Calculated properties

| crystal | symmetry | system | theory | remark | result |
|---|---|---|---|---|---|
| La-doped antipolar orthorhombic Pbca HfO2 with 6.25% La on the cation sites and 1.56% charge-compensating O vacancies on the O sites | - | 0 GPa, Hf30La2O63 quasirandom supercell, single configuration | r2SCAN+rVV10 | - | average Bader charge of La 2.13 e; average Bader charge of Hf 2.73 e; average Bader charge of O -1.36 e |
| amorphous InGaZnO4 | - | O atom (neighbours Zn at 1.95 Å (which has 5 O), Zn at 2.00 Å (4 O), In at 2.05 Å (6 O); 3.69 Å from the defect) at an O vacancy holding one H (charge -1; as H on metal; the missing O was bonded to 1 In and 2 Zn; nearest metals Zn at 1.9 Å, In at 2.2 Å, Zn at 2.4 Å, Ga at 3.0 Å and Zn at 3.5 Å) | LAK ΔSCF on r2SCAN geometries | not checked against measurements; a learned potential made the glass; metals trap two of the electrons, and in HSE06 such forms are almost never as stable as charge +1; without the cell's charged background, about 0.2 eV higher per unit of positive charge | ΔE_B(O 1s) with respect to the pristine-film O average -1.11 eV |
| diamond cubic Si | Fd-3m | interstitial Ta, charge 0, spin 1/2, about C3v symmetry, nucleus: Si with 4 Si at 2.34 to 2.35 Å, 4.53 Å from the atom with the most spin, mean of 3 alike | PBEsol on HSE06 geometries | sensitive to the k-mesh | Voronoi spin population of the atom 0.006 electrons |
| Br_Ru defect 3.0 Å below the Ru(10-10) surface | - | - | rev-vdW-DF2 | this method missed its lab check on pure metals | formation energy of substitutional Br on the Ru site relative to HBr(g) − 1/2 H2(g) and Ru(s) 4.23 eV; segregation energy relative to the equivalent site 4.6 Å below the surface (negative if this site is favored) -0.01 eV |
| α-AlF3(01-12) with one added AlF3 unit | - | reaction Al* + 3 F* + H(Me2amd)(g) → AlF2(Me2amd)(g) + HF(g) (Me2amd = N,N'-dimethylacetamidinate) at the added Al atom (originally bonded to 5 F), 1.92 nm² cell | r2SCAN+rVV10 | this method missed its lab check on which materials etch | ΔE_overall per atom removed 3.10 eV |
| m-HfO2 | - | nearest-neighbor V_O–V_O pair, +1 charge state, spin-1/2, at O sites with 4 and 3 Hf neighbors at average distances of 2.20 and 2.08 Å respectively, near-C1 symmetry | DD-PBE0 on HSE06 geometries | - | net spin magnetization summed over all Hf sites 0.71 electrons; net spin magnetization summed over all O sites 0.29 electrons |
| β-SiC | - | C_i, 3C polytype, charge +1, spin 1/2, about D2 symmetry, nucleus: Si with 4 C at 1.86 to 1.89 Å, 4.4 Å from the atom with the most spin, mean of 4 alike | HSE06 | the isotropic part lacks core polarization | ²⁹Si isotropic hyperfine coupling constant -14.2 MHz; anisotropic ²⁹Si hyperfine constant b (A∥ = a + 2b) -1.56 MHz |
| gaseous ZnH(vinyl) | - | name: hydrido(vinyl)zinc | B2GP-PLYP-D3(BJ)//ωB97X-D3(BJ) | not checked against measurements | vertical ionization potential 10.05 eV; adiabatic ionization potential 9.21 eV |
| hydroxylated monoclinic ZrO2(-111) with 4.5 bridging OH nm⁻² | - | MoOCl4 adsorbed, surface cell area 1.33 nm², p = 10 Pa | transition-state theory on HSE06-D3(BJ)//r2SCAN+rVV10 | not checked against measurements; includes a rearrangement of the surface | log10(equilibrium coverage) of the molecularly adsorbed species at 250 °C, as a fraction of sites and with reactions neglected 0.0 |
| the reaction SiCl2N(C(CH3)(NCH3))(CH3)* → SiClN(C(CH3)(NCH3))(CH3)* + Cl* on Si-terminated NiSi2(111) | - | - | rev-vdW-DF2 | this method missed its lab check | barrier height from the adsorbed reactant to the transition state 0.27 eV |
| hydrogen-passivated Si0.5Ge0.5(100)-2×1 surface with a single H bonded to every dimer atom | - | etch step (*Si)SiH3 + *Ge-H → *Si + *Ge + SiH4(g) (SiH4 leaving, with a neighbour's H; once the site has reacted with 2 H2), Si site with initial bond lengths Si–H 1.48, 1.48, 1.49 Å and Si–Si 2.35 Å, 2.35 Å bond cleaved, 1.22 nm² cell | r2SCAN+rVV10 | not checked against measurements; may include the relief of strain in an etched pit; one random arrangement of the alloy | reaction energy (to the adsorbed products, before desorption) 1.18 eV |
| interstitial C at the coincidence interface of tetragonal MoSi2(110) with bcc Ta(110) | - | interfacial solute density of one atom per 1.06 nm², 3:7 surface cells in coincidence at 24.7°, tantalum layer strained by 1.4% and -3.1% | r2SCAN | not checked against measurements; an idealized interface, with no sites tried inside the Ta; the conductor would break within itself first | surface segregation energy of an interstitial solute from bulk MoSi2 onto the MoSi2 fracture surface (< 0 when bound) -4.31 eV |
| a-Al2O3 with an OH site density of 7.2 sites/nm² | - | reaction O-H* + Ru(EtCp)2 → O-Ru(EtCp)* + EtCpH (Ru(EtCp)2 = bis(ethylcyclopentadienyl)ruthenium) at a full inhibitor layer of aniline (bound by aniline + OH* → C6H6N* + H2O; 4.5 per nm²), less one molecule per cell,, in-plane cell area 1.11 nm² | HSE06-D3(BJ)//r2SCAN+rVV10 | not checked against measurements; a surface atom is drawn up, over an unknown barrier; crowded by its periodic images; from a constrained structure, not a true saddle; one patch of a glass that a learned potential made; the slab has a lower form | surface reaction barrier starting from the adsorbed state 5.06 eV |
| the aqueous equilibrium [Fe(H2O)6]²⁺ + C2H3O2⁻ ⇌ [Fe(C2H3O2)(H2O)5]⁺ + H2O | - | ligand, in any protonation state: acetate | ωB97M-V/SMD//B3LYP-D4 with 12 explicit outer waters | this method missed its lab check; the method's mean absolute error on like measurements is 1.8 log units | decadic logarithm of the complexation constant at 25 °C 2.7; standard reaction Gibbs energy at 25 °C -15.1 kJ mol⁻¹ |
| tetragonal P42/nmc ZrO2 with Fe substituting 12.5% of the cation sites and charge-compensating vacancies on 3.12% of the O sites | - | 0 GPa, Zr28Fe4O62 quasirandom supercell, single configuration | PBEsol | the same calculation in r2SCAN+rVV10 missed its lab check; the tetragonal cell is distorted, and is tetragonal only on average | energy referenced to the polar Pca21 structure -28.8 meV per formula unit |
| polar AbA BcB configuration of parallel bilayer MoS2 | - | at 1 GPa vertical pressure, sites listed from the bottom up, capitals for anions | optB86b-vdW | not checked against measurements | VBM relative to the vacuum level above -5.629 eV; conduction band edge E_c relative to the vacuum level on the upper side -4.436 eV |